Calculated properties

* CuMn(SeO4)2 (space group C2/m): r2SCAN+U shifted to the HSE06 gap static index of refraction (electronic only) 1.85, ε_inf 3.43, index of refraction at 589 nm 1.90, Δn (long-wavelength limit) 0.056, refractive-index anisotropy at 589 nm 0.079, Vd 23
* AgAlO2 (space group I-42d): DFT (r2SCAN) minimum Al–O interatomic distance 1.76 Å, minimum Ag–O interatomic distance 2.40 Å
* LaNi2In5 (space group Immm): DFT (r2SCAN) interband contribution to ε2 at 0.5 eV 37, interband contribution to ε2 at 0.75 eV 39, interband contribution to ε2 at 1 eV 32, interband contribution to ε2 at 1.25 eV 29, interband contribution to ε2 at 1.5 eV 27, interband contribution to ε2 at 2 eV 20
* NiAsS (space group P213): DFT (r2SCAN) sulfur 3p occupation number per atom 4.5, barycentre of the filled part of the S 3p band referenced to the Fermi energy -4.79 eV
* VPd3Pt4 (space group I4/mmm): r2SCAN + SOC MAE density 0.91 MJ/m³, magneto-crystalline anisotropy energy E_MCA 0.68 meV per magnetic atom
* ErP5O14 (erbium ultraphosphate) (space group C2/c): r2SCAN shifted to the HSE06 gap (remark: 4f levels left out) E_onset (direct absorption, α = 1/μm) 8.43 eV, calculated energy difference ΔE (absorption onset minus band gap) 0.94 eV, E_onset (direct absorption, α = 10/μm) 8.92 eV, direct optical absorption coefficient α at λ = 589 nm 0.00 per μm, theoretical maximum power conversion efficiency of a 0.5 μm thick solar cell from direct absorption 0.0 %
* KAuH (space group C2/m): DFT (r2SCAN) potassium 3p occupation number per atom 6.0, barycentre of the filled part of the K 3p band referenced to the valence band edge Ev -13.83 eV, gold 5d occupation number per atom 9.8, barycentre of the filled part of the Au 5d band referenced to the valence band edge Ev -2.98 eV, hydrogen 1s occupation number per atom 1.4, barycentre of the filled part of the H 1s band referenced to the valence band edge Ev -3.06 eV
* Fe2P-type Pt2Ge (space group P-62m): DFT (r2SCAN) minimum Pt–Ge interatomic distance 2.43 Å
* Sc2Zn4Al3 (space group Cmce): DFT (r2SCAN) energy width ΔE of the hyperbolic window 0.00 eV, average interband ε₂ between 800 and 2500 nm 44
* Ti4Nb4Mo (space group I4/mmm): DFT (r2SCAN) color coordinate L* 80, colour parameter a* 1, yellowness (b*) 2, chroma C* 2
* ordered Ba0.5Ca0.5S (space group R-3m): r2SCAN+rVV10 shifted to the HSE06 gap no(589 nm) 2.22, refractive index at 589 nm for light polarized along c 2.24
* TiFeSi (space group Pnma): DFT (r2SCAN) average on-site plus induced spin moment μs per Fe 1.99 μB
* Ba2Ca3Sn4 (space group P2_1/c), 119Sn Mössbauer spectroscopy: DFT (r2SCAN) site-averaged isomer shift δIS (CaSnO3 or SnO2 reference) 1.99 mm/s
* BaAg2PdF6 (space group C2/m): DFT (r2SCAN) main component Vzz of the EFG tensor at Ag 7.32 ×10²¹ V/m², ηQ(Ag) 0.37, main component Vzz of the EFG tensor at Ba -7.28 ×10²¹ V/m², ηQ(Ba) 0.21, Ba quadrupolar coupling constant CQ (absolute value) 41.5 MHz, highest nuclear quadrupole resonance frequency of barium 20.9 MHz
* CdC4O4·2H2O (space group P2_1/c): hybrid DFT (HSE06) calculated smallest direct gap 4.11 eV, calculated band-gap energy (incl. SOC) 4.11 eV
* Sc2CoPd (space group P4/mmm): DFT (r2SCAN) E_f -0.64 eV atom⁻¹
* Na3Tl3GeI8 (space group R-3m): r2SCAN+rVV10 E_f -0.91 eV atom⁻¹
* Tl2HgPuS4 (space group P2/m): r2SCAN+rVV10 hole effective mass mh* at 6° to the [101] axis 0.30 mₑ, effective hole mass parallel to b 0.56 mₑ, hole effective mass mh* at 14° to the [10−1] axis 3.9 mₑ
* La3AsS6 (space group Cmc2_1): r2SCAN+rVV10 sulfur 3p occupation number per atom 4.7, barycentre of the filled part of the S 3p band referenced to the valence band edge Ev -2.04 eV
* AgBi2Se3Cl (space group P2_1/m): r2SCAN+rVV10 density-of-states mass of conduction electrons 0.32 mₑ, electron effective density of states (Nc) at 300 K 4.5e+18 cm⁻³, energy difference between the first and second conduction bands 0.44 eV, effective mass (holes) 0.55 mₑ, hole density-of-states effective mass 2.4 mₑ, effective DOS Nv (T = 300 K) 9.4e+19 cm⁻³
* CoNi5Ir2 (space group Pbam), 193Ir Mössbauer spectroscopy: DFT (r2SCAN) Ir isomer shift relative to Ir metal 0.69 mm/s
* Ag2Au3Sn (space group Cmmm): DFT (r2SCAN) interband contribution to ε2 at 3 eV 7.0, interband contribution to ε2 at 5 eV 4.7
* SrPd2As2 (space group I4/mmm): DFT (r2SCAN) C_abs/V of a small sphere in water (400–700 nm) 27 μm²/μm³, C_abs/V of a small sphere in water (700–1350 nm) 7.0 μm²/μm³
* ordered Cs0.25Rb0.75Au (space group R-3m): hybrid DFT (HSE06) calculated smallest direct gap 1.80 eV, calculated band-gap energy (incl. SOC) 0.52 eV, calculated direct band gap with SOC 1.37 eV